compound & space group & method & result & experiment \\
\hline
orthorhombic stannous selenide & #62 & rev-vdW-DF2 & formation energy -0.47 eV/atom & formation enthalpy = -94.1 kJ/mol (298 K) \\
WMoSe₃Te & #12 & r2SCAN & computed smallest direct gap 1.238 eV & - \\